Calculated properties

## Zn4S2SeTe (Aem2)
r2SCAN meta-GGA results
remark: doubtful
directionally averaged hole effective mass (harmonic mean): 0.458 m0

## H2InCl5 (No. 1), in the unit cell of H2GaCl5
DFT-LDA results
electron effective mass m*: 0.82 m0

## Al5PSb4 (No. 82), external pressure of 1.5 GPa
r2SCAN meta-GGA results
calculated E_gap: 1.46 eV

## CAsF5N2OTe2 (P21/c)
HISS results
electron effective mass m*: 3.65 m0